Within HSE06, Mg<sub>2</sub>Hg<sub>3</sub>ZnS<sub>6</sub> (P3m1, no. 156) is found to have an effective mass of electrons of 0.16 m₀.

Within LAK, MgIn<sub>2</sub>SiN<sub>4</sub> (I-42m, no. 121) (+1.6% (001) biaxial strain) is found to have an effective mass of electrons of 0.22 m₀.

Ga5P2AsSb2 (I-4m2) (-2% biaxial strain in the (001) plane) was studied in PBEsol (remark: doubtful: the gap is so narrow that the bands may be inverted), where its effective mass of electrons equals 0.04 m₀.

MoWTe4 (P-6m2) was studied in LAK, where its effective mass of electrons equals 0.49 m₀.

Zn<sub>2</sub>Cd<sub>2</sub>SSe<sub>3</sub> (P-42<sub>1</sub>m, no. 113) was studied in r²SCAN, where its effective mass of electrons equals 0.12 m₀.

CSe<sub>2</sub> (P4<sub>2</sub>/mnm, no. 136) was studied in LDA+SOC, where its effective mass of electrons equals 1.23 m₀.

Within HSE06, Na2ZnBr4 (Cmmm) (-1% biaxial strain in the (001) plane) is found to have an effective mass of electrons of 0.38 m₀.

LaInMgTeSe<sub>2</sub> (Pm, no. 6) was studied in PBEsol (remark: doubtful), where its effective mass of electrons equals 0.81 m₀.